Calculated properties

amorphous SiO$_{2}$ with 4.1 OH per 100 Å² of surface, reaction [C4H12NSi]* + Ru(dmbd)(CO)3 → [C4H12NSi]Ru(dmbd)(CO)2* + CO (Ru(dmbd)(CO)3 = tricarbonyl(2,3-dimethylbutadiene)ruthenium) at a full inhibitor layer of bis(dimethylamino)dimethylsilane (bound by SiMe2(NMe2)2 + H* → SiC4H12N* + C2H7N; 2.1 per nm²), A = 1.45 nm², P = 10 Pa / transition-state theory on ωB97M-V//r²SCAN+rVV10 (remark: not checked against measurements; an unconfirmed saddle; one patch of a glass that a learned potential made; the slab has a lower form; with estimated vibrations) / activation energy of the reaction from the adsorbed state, from the local Arrhenius slope at 250 °C: 1.90 eV / base-10 logarithm of the unimolecular rate constant from the adsorbed state in s⁻¹ at 250 °C: -7.3 / log10(k$_{rev}$/s⁻¹) at 250 °C: 4.5 / log10 of the fraction of impinging molecules that react at 250 °C: -19.0
H-passivated Si(100)-2×1 surface made up of H–Si–Si–H dimers, band of the rock of CH3 bonded to Si (mixed with the antisymmetric Si-C stretch of CH3 bonded to Si; the 2nd highest in wavenumber of 3 such; 2 modes per cell) at the reacting site after the step Si-H* + SiMe3(NMe2) → Si-SiMe3* + HNMe2, 1.2 nm² per periodic cell / r²SCAN+rVV10 (remark: the product may have lower forms) / assigned motion's contribution to the vibrational band: 61 %